First-principles data

At the r2SCAN+rVV10 with HSE06 band edges level, a monoclinic Ag2ZnSiO4(010)/orthorhombic GeS(001) stack shows a valence band discontinuity ΔEv (positive if higher in Ag2ZnSiO4) of -1.80 eV and a conduction band discontinuity ΔEc (positive if higher in Ag2ZnSiO4) of -1.31 eV.